HSE06@PBE run on WO2 (tungsten dioxide) [#160], free-standing 2D crystal, 1 layer finished: calculated min. direct gap = 2.651 eV
PBE0@PBE run on LaLuO3 (lanthanum lutetium oxide) [#156], (11-20)-oriented surface, 7.5 Å film finished: calculated min. direct gap = 5.373 eV [lab value: bulk LaLuO3 (perovskite, Pnma): optical gap 5.6 eV]
PBE0@PBE run on Cs2SnI6 (cesium tin(IV) iodide) [#225], (111)-oriented surface, 7.0 Å film finished: calculated min. direct gap = 2.195 eV
PBE0 run on GeO4Ti [#65], (010)-oriented surface, 9.6 Å film finished: calculated min. direct gap = 3.105 eV
PBE0@PBE run on Al2As2GaP [#156], (11-20)-oriented surface, 5.9 Å film finished: calculated min. direct gap = 1.771 eV
HSE06@PBE run on α-tin selenide [#62], free-standing 2D crystal, 1 layer finished: calculated min. direct gap = 1.429 eV [lab value: bulk SnSe (Pnma): smallest direct gap 1.3 eV]
HSE06@PBE run on AlInSe3 [#161], (11-20)-oriented surface, 10.0 Å film finished: calculated min. direct gap = 1.642 eV
PBE0@PBE run on Al2GaInN4 [#8], (010)-oriented surface, 4.9 Å film finished: calculated min. direct gap = 2.827 eV
PBE run on Al5P2As3 [R3m], (11-20) surface, 6.0 Å film finished: calculated min. direct gap = 0.393 eV
HSE06+D3(BJ) run on LiInTe2 (lithium indium telluride) [#156] finished: calculated min. direct gap = 0.692 eV [lab value: LiInTe2 (chalcopyrite, I-42d): band gap 1.46 eV]
HSE06@PBE run on NaYS2 (sodium yttrium sulfide) [#166] finished: calculated min. direct gap = 4.263 eV
r²SCAN run on MgSe2Sr [#123], (110)-oriented surface, 5.9 Å film finished: calculated min. direct gap = 2.015 eV